First-principles data

Within transition-state theory with Eckart tunneling on PW6B95-D3(BJ)//ωB97X-D3(BJ), the gas-phase ligand exchange SiH(N(CH3)2)3 + AlH3 → SiH2(N(CH3)2)2 + AlH2(N(CH3)2) (remark: not checked against measurements; overstated, as the saddle lies below the reactants) is found to have a log10(k∞/cm³ molecule⁻¹ s⁻¹) at 100 °C of -9.4, a log10(k∞/cm³ molecule⁻¹ s⁻¹) at 200 °C of -9.3, a log10(k∞/cm³ molecule⁻¹ s⁻¹) at 300 °C of -9.5 and a log10(k∞/cm³ molecule⁻¹ s⁻¹) at 400 °C of -10.0.